First-principles data

r2SCAN+rVV10 gives TlScAl₄CSe₆ in F4̄3m, no. 216 a magnetic moment per atom of 0.00 μ_B/atom.

r²SCAN gives Sr4ON2 in P2/m (remark: the magnetic order is undecided) a magnetic moment per atom of 0.01 μ_B/atom.